DFT results

trigonal Hf3Ti3Ge2Si [P31m], neutral Ge-on-Ti antisite defect, 27-atom cell, from the pure elements by mBEEF (remark: doubtful: it includes the strain energy of another functional's geometry) -> formation energy 1.18 eV
hexagonal Zr3PdNiCuAl3 [P-6], neutral vacant Zr site, 27-atom cell by r²SCAN -> density of states within about 0.4 eV of the Fermi level 0.636 states/eV per atom
thortveitite-type lutetium pyrosilicate, Li at the Si position, 1 in 6 by r²SCAN (remark: doubtful: the cell isn't fully relaxed) -> substitution energy 11.11 eV
trigonal RhTeBr [P3m1] by LDA+SOC -> hole mass (harmonic mean over directions) 0.929 m_e, shear modulus (Hill average) 17.84 GPa, Young's modulus (Hill average) 45.96 GPa, elastic constant C11 105.8 GPa, elastic constant C12 39.80 GPa
rhombohedral CoAg2Cu [R3m] by PBEsol -> formation energy 0.26 eV per atom
rhombohedral TaMo6 [R-3], Pb at the Ta position, 1 in 5 by SevenNet-l3i5 (machine-learned potential) -> substitution energy 2.52 eV
Yb4As3 [I-43d], neutral Yb vacancy, 28-atom cell, As-rich by r²SCAN -> formation energy 1.90 eV
orthorhombic tin monosulfide [Cmc21] by r2SCAN+rVV10 -> formation energy -0.57 eV per atom [observed: SnS (Pnma): formation enthalpy -100 kJ/mol, or -0.518 eV/atom (298 K)]
cubic Rh7In [Fm-3m], neutral vacant Rh site (next to 12 Rh), 32-atom cell, In-rich by HSE06 (remark: doubtful: it includes the strain energy of another functional's geometry) -> formation energy 2.62 eV
SrCuP [P-6m2], (11-20) surface, 14.1 Å film by HSE06 -> ionization potential 3.16 eV
tetragonal Ca3Ag2Zn [P4/mmm], (101)-oriented surface, 6.9 Å film by PBEsol -> surface energy 0.87 J/m²
perovskite strontium hafnium sulfide, (100)-oriented surface, 14.1 Å film by HSE06 -> mean distance to the nearest neighbour 2.551 Å, distance between the film's outermost nuclei 13.12 Å, shortest distance between two atoms 2.339 Å
orthorhombic YFeAl4 [Pmma], (001)-oriented surface, 20.0 Å film by PBEsol -> work function 3.69 eV
trigonal MgCd5Se2Te4 [P3m1], Br at the Te position (site 3 of 4), 1 in 12 by HSE06 -> substitution energy 0.82 eV
GaAl3As2Sb2 [R3m], neutral Ga-on-Sb antisite (next to 3 Al and 1 Ga), 32-atom cell, from the pure elements by PET-OMat-S (machine-learned potential) -> formation energy 1.47 eV
Ti2CSi MAX phase, neutral native C interstitial, 32-atom cell by HSE06 -> density of states within about 0.4 eV of the Fermi level 0.276 states/eV per atom
cubic K2NbRuO6 [Fm-3m], neutral vacant K site, 30-atom cell, from the pure elements by rMS-RPBEl (remark: doubtful: it includes the strain energy of another functional's geometry) -> formation energy 2.97 eV
ScRu2P2 [I4/mmm], (100) surface, 7.9 Å film by HSE06 (remark: doubtful: it includes the strain energy of another functional's geometry) -> surface energy 2.15 J/m²
hexagonal Cu2Si [P-62m], (10-10)-oriented surface, 21.9 Å film by HSE06 -> density of states within about 0.2 eV of the Fermi level 0.251 states/eV per atom
hexagonal Ti2W3N5 [P-6m2] by HSE06 -> density of states within about 0.4 eV of the Fermi level 0.207 states/eV per atom
2H-ScCuO2 [P63/mmc], Cr substituting for Sc, 25% Cr by TASK -> net spin moment of the cell 2.992 μB, largest spin moment on one atom 3.210 μB
BaSrCaRuO6 [F-43m] by HSEsol (remark: not the ground state) -> net magnetic moment 0.20 μB per atom
Mn2Zn5Ga [Pbam], In substituting for Ga, 1 in 4 by HSE06 (remark: doubtful: it includes the strain energy of another functional's geometry) -> substitution energy 0.46 eV
hexagonal ZrPdSn [P63/mmc], (10-10)-oriented surface, 12.1 Å film by r²SCAN -> work function 4.76 eV